{"formula": "InGaZnO4 quenched into the amorphous state at 270 K ps⁻¹", "case": "O atom (bonded to 1 In, 1 Ga and 2 Zn at 1.90 to 2.27 Å), sample 4, generated by quenching, no defect introduced", "xc": "r²SCAN with semicore states", "remark": "such values missed their lab check; a learned potential made the glass", "C_Q(¹⁷O) [MHz]": -4.67}